{"compound": "near-interfacial (V_O + 2 F) defect in the a-Al2O3/bixbyite In2O3(001) heterostructure", "system": "5.2 Å into the a-Al2O3 from interface 1", "method": "hybrid DFT (HSE06)", "remark": "one site in one model; a nearby site is lower; a lower state of another sort isn't counted; a lower structure may be missing; not checked against measurements", "binding energy (positive if bound) relative to 2 separate atoms of interstitial F 5.2 Å into the amorphous Al2O3 (Fermi level at the VBM of bixbyite In2O3) [eV]": 0.71, "binding energy (positive if bound) relative to 2 separate atoms of interstitial F 5.2 Å into the amorphous Al2O3 (Fermi level at mid-gap of bixbyite In2O3) [eV]": 3.41}
{"compound": "an O vacancy with added 2 F near the interface of Al2O3 on Al0.25Ga0.75N(0001)", "system": "1.1 Å into the amorphous Al2O3 from interface 2, the N face, (000-1), of Al0.25Ga0.75N against Al2O3", "method": "hybrid DFT (HSE06)", "remark": "one site in one model; the defect moves or rebonds away from this site; not checked against measurements", "binding energy (positive if bound) relative to 2 separate atoms of interstitial F 5.2 Å into the amorphous Al2O3 (Fermi level at mid-gap of Al0.25Ga0.75N) [eV]": 3.21, "binding energy (positive if bound) relative to 2 separate atoms of interstitial F 5.2 Å into the amorphous Al2O3 (Fermi level at the CBM of Al0.25Ga0.75N) [eV]": -0.51}